DFT results

## bare Ir(111), Co atom (bonded to 5 C, and to 3 Ir of the surface) of intact adsorbed CoCp2, coverage 0.98 per nm²
r2SCAN+rVV10 results
remark: partly dissociated, with a bond stretched by over 18%
length of the shortest cobalt–carbon bond: 1.95 Å
max. Co-C bond distance: 2.09 Å
shortest adsorbate–surface Co–Ir distance: 2.48 Å
longest adsorbate–surface Co–Ir bond: 2.61 Å
height along the surface normal, measured from the adsorbate-free slab's topmost heavy atom: 2.1 Å

## gaseous dicobalt hexacarbonyl tert-butylacetylene (CCTBA), Co atom (bonded to 5 C and Co; one of 2 alike), free molecule
r2SCAN+rVV10 results
length of the shortest cobalt–carbon bond: 1.75 Å
max. Co-C bond distance: 1.96 Å
Co–Co bond length: 2.45 Å

## clean Rh(111), Co atom (bonded to 7 C, and to Rh of the surface) of intact adsorbed CoCp(CO)2, areal coverage of 1.01 per square nanometer
r2SCAN+rVV10 results
remark: at best metastable, as a reacted form is lower
length of the shortest cobalt–carbon bond: 1.92 Å
max. Co-C bond distance: 2.16 Å
d(Co–Rh_surf): 2.63 Å
height along the surface normal, measured from the adsorbate-free slab's topmost heavy atom: 2.2 Å

## bare a-InGaZnO₄, Co atom (bonded to 7 C, and to Ga of the surface) of intact adsorbed CoCp(CO)2, areal coverage of 0.86 per square nanometer
r2SCAN+rVV10 results
remark: one small patch, and a learned potential made the glass; a bond of the surface opens
length of the shortest cobalt–carbon bond: 1.72 Å
max. Co-C bond distance: 2.09 Å
d(Co–Ga_surf): 2.30 Å
height along the surface normal, measured from the adsorbate-free slab's topmost heavy atom: 0.3 Å